{"formula": "HfSSe", "case": "neutral selenium-on-hafnium antisite defect (next to 2 S and 4 Se) in a sheet, 36-atom supercell, referenced to the pure elements", "xc": "PBEsol", "ΔE_f [eV]": 5.0}
{"formula": "CsRbAuCl", "sg": "R3m, no. 160", "xc": "PBEsol", "m_h* (harmonic average over directions) [m_0]": 2.941, "VRH shear modulus G [GPa]": 5.89, "Young's modulus E in the Hill approximation [GPa]": 15.32, "C11 [GPa]": 19.64, "C12 [GPa]": 7.09}
{"formula": "CoNi2Cu5", "sg": "R3m", "case": "(11-20) surface, 3.7 Å film", "xc": "PET-OMat-S (machine-learned potential)", "surface energy per unit area [J/m²]": 2.0}
{"formula": "Be3ZnSeTe3", "sg": "Pmm2", "xc": "r²SCAN", "VRH shear modulus G [GPa]": 39.15, "Young's modulus E in the Hill approximation [GPa]": 96.71, "ν_VRH": 0.235, "longitudinal acoustic velocity (polycrystalline average) [km/s]": 4.706, "S-wave velocity of the polycrystalline material [km/s]": 2.769, "Debye temperature Θ_D from the average sound velocity [K]": 323.5}
{"formula": "Eu2CoRu3Si4", "sg": "C222", "xc": "PBEsol", "magnetization M [μB/atom]": 1.4}
{"formula": "Cu2ZnO3(100) surface", "sg": "Pmmn, no. 59", "case": "t_film = 3.9 Å", "xc": "r²SCAN", "surface energy per unit area [J/m²]": 1.1}
{"formula": "In5Se(010) surface", "sg": "Cm, no. 8", "case": "t_film = 7.7 Å", "xc": "PBEsol", "average distance from each atom to its closest neighbor [angstrom]": 2.873, "geometric slab thickness excluding atomic radii [angstrom]": 6.579, "min. internuclear distance [angstrom]": 2.727}
{"formula": "CuAu-ordered CuInS2", "sg": "P-4m2, no. 115", "case": "aluminum-on-indium substitution, 1-in-8 replacement", "xc": "LDA", "calculated E_LUMO − E_HOMO [eV]": 0.000}
{"formula": "RbLi2F3(100) surface", "sg": "I4/mmm, no. 139", "case": "t_film = 7.7 Å", "xc": "HSE06", "electron affinity χ [eV]": 0.8}
{"formula": "CdZn5Se4TeS", "sg": "P3", "xc": "r²SCAN", "incompressibility [GPa]": 62}
{"formula": "CaAu2AgAl2(11-20) surface", "sg": "P-3m1, no. 164", "case": "t_film = 11.1 Å", "xc": "HSE06", "mean density of states in a window of roughly ±0.2 eV centred on E_F [states/eV per atom]": 0.353}
{"formula": "PrSF", "sg": "P4/nmm, no. 129", "lab value": "optical gap = 2.6 eV (tetragonal, PbFCl type, diffuse reflectance)", "xc": "LDA+U", "calculated widest DOS gap near the Fermi level E_F [eV]": 0.943, "calculated E_LUMO − E_HOMO [eV]": 0.943}
{"formula": "K3BiO4", "sg": "P-1, no. 2", "case": "neutral missing potassium atom (site 1 of 3), 32-atom host supercell", "xc": "HSE06", "calculated widest DOS gap near the Fermi level E_F [eV]": 1.956, "calculated E_LUMO − E_HOMO [eV]": 1.956, "total magnetic moment per cell [μ_B]": 1, "maximum local spin moment [μ_B]": 0.811}
{"formula": "MgScAu4Al2", "sg": "R-3m, no. 166", "case": "neutral missing gold atom (next to 4 Al, 6 Au, 3 Mg and 1 Sc), 32-atom supercell, referenced to the pure elements", "xc": "LDA", "remark": "doubtful: it includes the strain energy of another functional's geometry", "ΔE_f [eV]": 1.2}
{"formula": "CaIrGaAl", "sg": "R3m, no. 160", "case": "neutral missing aluminum atom, 52-atom supercell, referenced to the pure elements", "xc": "HSE06", "remark": "doubtful: it includes the strain energy of another functional's geometry", "ΔE_f [eV]": 2.6}
{"formula": "Rb2LiLuCl6", "sg": "Fm-3m", "case": "S substituting for Cl, 1 in 24", "xc": "r²SCAN", "total magnetic moment per cell [μ_B]": 1, "maximum local spin moment [μ_B]": 0.646}
{"formula": "Hg2ZnCd7S4Se6", "sg": "Cm, no. 8", "xc": "Stillinger-Weber (force field)", "S-wave velocity of the polycrystalline material [km/s]": 2.313, "Debye temperature Θ_D from the average sound velocity [K]": 258.6}
{"formula": "Sc2RuSn(110) surface", "sg": "P4/mmm, no. 123", "case": "t_film = 6.8 Å", "xc": "SCAN+rVV10", "WF [eV]": 4.1}
{"formula": "Ag2SnAsSe4", "sg": "P1, no. 1", "case": "neutral missing selenium atom (next to 3 Ag, 2 As and 1 Sn), 32-atom host supercell", "xc": "r²SCAN", "average nearest-neighbor outward relaxation at the defect site [angstrom]": -0.018, "largest host-atom relaxation distance [angstrom]": 0.646}
{"formula": "K3CrH6", "sg": "Fm-3m, no. 225", "xc": "r²SCAN", "a-axis length [angstrom]": 8.478}
{"formula": "SrBeSbH", "sg": "P3m1", "xc": "r2SCAN+D3(BJ)-ATM", "effective mass of electrons [m_0]": 0.48}
{"formula": "LaGa3Al4O12", "sg": "Cm", "xc": "rMS-RPBEl", "effective mass of electrons [m_0]": 0.39}
{"formula": "Ag3Ga2AlSe6", "sg": "I-4, no. 82", "case": "cadmium-on-gallium substitution (site 2 of 3), 1-in-4 replacement", "xc": "HSE06", "calculated widest DOS gap near the Fermi level E_F [eV]": 1.638, "calculated E_LUMO − E_HOMO [eV]": 0.000}
{"formula": "Cd2ZnSeTe2", "sg": "P3m1", "xc": "HISS", "calculated widest DOS gap near the Fermi level E_F [eV]": 1.280, "calculated E_LUMO − E_HOMO [eV]": 1.280}
{"formula": "GeBi2Te4", "sg": "R-3m, no. 166", "case": "rhodium-on-germanium substitution, 1-in-4 replacement", "xc": "rVV10", "substitution energy E_sub [eV]": 0.6}
{"formula": "TaSi2C3(110) surface", "sg": "Cmc21, no. 36", "case": "t_film = 14.7 Å", "xc": "WC", "WF [eV]": 3.5}
{"formula": "Fe4Pt3Ni5", "sg": "Pm, no. 6", "case": "neutral missing nickel atom (site 3 of 3), 24-atom supercell, referenced to the pure elements", "xc": "r²SCAN", "remark": "doubtful: it includes the strain energy of another functional's geometry", "ΔE_f [eV]": 1.4}
{"formula": "SrZn3(11-20) surface", "sg": "R-3m, no. 166", "case": "t_film = 4.3 Å", "xc": "HSE06", "calculated VBM–CBM gap [eV]": 0.0}
{"formula": "In4Te2SeS", "sg": "R3m, no. 160", "case": "bismuth-on-tellurium substitution (site 1 of 2), 1-in-8 replacement", "xc": "r2SCAN+rVV10", "remark": "doubtful: the moment doesn't fit the electron count, so bands are partly filled on this k-mesh", "calculated E_LUMO − E_HOMO [eV]": 0.000}
{"formula": "HfZr2PtAuNiAl3", "sg": "Imm2", "xc": "r2SCAN+rVV10", "mean density of states in a window of roughly ±0.4 eV centred on E_F [states/eV per atom]": 0.495, "mixing energy relative to HfZr2Pt2NiAl3 and HfZr2Au2NiAl3 in the Amm2 structure [meV atom⁻¹]": 4.450}
{"formula": "PbTe2", "sg": "Pa-3", "case": "neutral Te vacancy, 24-atom cell, Pb-rich", "xc": "r2SCAN+rVV10+SOC", "ΔE_f [eV]": 0.6}
{"formula": "La6Sb5Se", "sg": "C2/m, no. 12", "xc": "HSE06", "remark": "doubtful", "mean density of states in a window of roughly ±0.4 eV centred on E_F [states/eV per atom]": 0.196}